Q: What does PBEsol+DMFT give for Ru₃Ta (#194)?
A: The maximum long-time d-shell magnetic moment in the paramagnetic phase is 0.119 Bohr magnetons, the maximum instantaneous local moment of a d shell is 1.537 Bohr magnetons and the quasiparticle mass renormalization is 1.164.

Q: What does r2SCAN+D3(BJ) give for InNaCs₂Br₆ (#225)?
A: The enthalpy of formation is -1.82 eV/atom.

Q: What does r2SCAN give for TiNaKF₆ (#149)?
A: The length of lattice vector a is 5.631 Å, the c-axis lattice parameter is 5.372 Å, the density ρ is 2.521 g/cm3, the average nearest-neighbour interatomic distance is 2.008 Å, the shortest F–neighbor distance in the first coordination shell is 1.876 Å and the maximum distance from F to its first-shell neighbors is 1.876 Å.

Q: What does r2SCAN give for KCs₂At₃ (#164) (lattice fixed to that of Rb₂KAt₃) (remark: without LO-TO splitting)?
A: The maximum zone-center phonon frequency (no LO-TO splitting) is 116 1/cm.

Q: What does PBEsol give for MnTi₃Ba₂As₄O₂ (#69)?
A: The bulk modulus B0 is 78 GPa.

Q: What does r2SCAN give for La2SbSe (C2/m)?
A: The length of lattice vector a is 7.789 Å, the lattice constant b is 4.498 Å, the c-axis lattice parameter is 7.722 Å, the density ρ is 6.238 g/cm3, the average nearest-neighbour interatomic distance is 3.150 Å and the average distance from La to its 6 nearest neighbors is 3.170 Å.

Q: What does PBEsol give for TiVNb2O8 (Immm)?
A: The bulk modulus B0 is 229 GPa.

Task: estimate the PET-MAD-S 1.6 (machine-learned potential) result for GaYAg₂Se₄ (#82).
Answer: bulk modulus B0 50 GPa